Simulation summary

r2SCAN gives hexagonal YPd$_{2}$Zn$_{3}$ [P6/mmm] a volume per atom of 16.9 A^3/atom.